Computed values

Task: estimate the AM05 result for Mo3 Nb1 Ta1 (space group I4mm).
Answer: near-Fermi-level density of states (DOS, window half-width ≈ 0.2 eV) 0.536 states/eV per atom

Q: What does DFT-PBEsol give for Cu1 Mn1 Zn6 (space group P4/mmm) (-2% (001) biaxial strain)?
A: The near-Fermi-level density of states (DOS, window half-width ≈ 0.2 eV) is 0.440 states/eV per atom, the near-E_F spin polarization is -40.82 %, the largest single-site spin moment (m_max) is 2.924 μB, the strain energy is 2.997 meV/atom and the average in-plane stress (tensile positive) is -1.797 GPa.

Task: estimate the DFT (LDA) result for ZrAl2Ga (space group P4/mmm).
Answer: near-Fermi-level density of states (DOS, window half-width ≈ 0.2 eV) 0.456 states/eV per atom and avg. Fermi velocity v_F 7.211 10⁵ m/s

Task: estimate the HSEsol result for In4 Rb1 (space group I4/mmm).
Answer: near-Fermi-level density of states (DOS, window half-width ≈ 0.2 eV) 0.275 states/eV per atom

Q: What does DFT-HSE06 give for Co1 Pd8 (space group I4/mmm)?
A: The near-Fermi-level density of states (DOS, window half-width ≈ 0.2 eV) is 0.435 states/eV per atom, the near-E_F spin polarization is -58.27 % and the largest single-site spin moment (m_max) is 2.575 μB.

Q: What does DFT-PBEsol give for ScZrRu2 (space group P4/mmm)?
A: The near-Fermi-level density of states (DOS, window half-width ≈ 0.2 eV) is 0.380 states/eV per atom, the avg. Fermi velocity v_F is 6.850 10⁵ m/s, the isotropic shear modulus μ (Hill approximation) is 82.01 GPa, the Young's modulus E in the Hill approximation is 213.3 GPa, the second-order elastic constant C11 is 335.8 GPa and the second-order elastic constant C12 is 103.9 GPa.

Task: estimate the r2SCAN+rVV10 result for As1 Au1 Cd1 (space group P3m1).
Answer: near-Fermi-level density of states (DOS, window half-width ≈ 0.2 eV) 0.354 states/eV per atom and avg. Fermi velocity v_F 8.679 10⁵ m/s

Task: estimate the N12 result for La1 Mg1 P2 Pt2 (space group P3̄m1).
Answer: near-Fermi-level density of states (DOS, window half-width ≈ 0.2 eV) 0.318 states/eV per atom, isotropic shear modulus μ (Hill approximation) 31.90 GPa, Young's modulus E in the Hill approximation 86.88 GPa, second-order elastic constant C11 246.2 GPa, second-order elastic constant C12 141.9 GPa and second-order elastic constant C13 78.20 GPa

Task: estimate the DFT-HSE06 result for C1 Si3 (space group Pmn2₁) (-1% (100) biaxial strain).
Answer: near-Fermi-level density of states (DOS, window half-width ≈ 0.2 eV) 0.035 states/eV per atom

Q: What does r2SCAN+SOC give for NbTaRuC (space group P-6m2)?
A: The near-Fermi-level density of states (DOS, window half-width ≈ 0.2 eV) is 0.569 states/eV per atom.

Task: estimate the DFT-HSE06 result for Nb1 Ru2 Ti1 (space group Cmcm) (remark: doubtful: the average over energy may be far from the value at the Fermi level itself, and can even change the other way).
Answer: near-Fermi-level density of states (DOS, window half-width ≈ 0.2 eV) 0.562 states/eV per atom

Task: estimate the DFT-HSE06 result for In2 La1 Mg1 Zn1 (space group I4̄m2).
Answer: near-Fermi-level density of states (DOS, window half-width ≈ 0.2 eV) 0.228 states/eV per atom